- dehydroxylated α-quartz SiO$_{2}$(0001) with siloxane bridges, etch step (*O)SiF3 + HCl(g) → *OH + SiClF3(g) (HCl breaking the last Si-O back bond; once the site has reacted with 3 HF), 1.44 nm² cell: transition-state theory on RPBE//r2SCAN+rVV10 (remark: r2SCAN+rVV10 missed its lab check on barriers) log10 of the forward rate per vacant site (s⁻¹) from the gas at a reactant partial pressure of 1 Torr and 25 °C -23.3, log10 of the forward rate per vacant site (s⁻¹) from the gas at a reactant partial pressure of 1 Torr and 250 °C -12.4, log10 of the forward rate per vacant site (s⁻¹) from the gas at a reactant partial pressure of 1 Torr and 600 °C -6.5